Simulation summary

a-InZnO (In:Zn = 5:1), O atom (bonded to 1 In and 2 Zn; 3.23 Å from the defect) at an O vacancy (charge +2; the missing O was bonded to 2 In and 1 Zn; nearest metals In at 1.9 Å, Zn at 2.0 Å, In at 2.2 Å, In at 3.0 Å and In at 3.2 Å) | DFT (r2SCAN) (remark: not checked against measurements; a learned potential made the glass; the structure isn't a minimum in HSE06; without the cell's charged background, about 0.2 eV higher per unit of positive charge; with the core hole its sign may differ) | initial-state chemical shift of the O 1s binding energy from its mean in the defect-free film: -0.44 eV | O 1s binding energy shift in the initial-state approximation, relative to the same atom without the defect: 0.10 eV
a single Al adatom on bare TiN(100) | RPBE (remark: the same calculation in r2SCAN+rVV10 missed its lab check on barriers; the program warned about an electronic state) | lowest-barrier direction's hop activation energy: 0.524 eV